crystal  theory  work of separation [J/m²]  shortest distance across [Å]  contact potential [eV]
I4/mcm FeSn2(110) on P63/mmc Hf(0001)  r2SCAN+rVV10  3.21  2.82  -0.314